Calculated properties

According to r2SCAN+U, CoFe3(PO4)4 (space group Pm) has a magnetic moment of 0.04 μB per atom.
According to HSE06, KNaCdO2 (space group C2/c) has a calculated least direct gap of 2.53 eV.
According to r2SCAN, MgZn3O4 (space group Cm) has a formation energy of -1.95 eV per atom.
At the r2SCAN level, Cr5SiB2 (space group I4/mcm) shows a shear strain at the peak stress of 22 % and an ideal shear strength of the (001) planes along a of 24.3 GPa.
At the r2SCAN level, AgMnF6 (space group P-1) (species: H2O) shows an energy given off on taking up H2O of 1.16 eV per molecule and a mass that the first step takes up as H2O of 3.3 %.
According to HSE06, TiVO3 (space group R-3) has a calculated least direct gap of 2.07 eV, a density of 4.69 g/cm³ and an energy above competing phases of -21 meV/atom.
At the r2SCAN level, Co4Pd3 (space group I4/mmm) shows a largest atomic moment of 2.09 μB, a magnetisation of 1.14 T, a size of the spin polarisation at Fermi level of 62 % and a lead of parallel spins over the best other order of 10 meV per magnetic atom.
At the r2SCAN+rVV10 level, SrSi6N8 (space group Imm2) shows a shear modulus of 110 GPa and a Young's modulus of 269 GPa.